First-principles data

Within HSE06 hybrid DFT, the (111) surface of Ba2SrSnSe4 (P2/m) (ending in Ba2SrSnSe4 over Ba2SrSnSe4, from the bulk band edges) is found to have an electron affinity of 1.93 eV.

The (010) surface of Ga2GeO4 (Ama2) (ending in 2 Ga over 3 O, from the bulk band edges) was studied in HSE06 hybrid DFT, where its electron affinity equals 2.19 eV.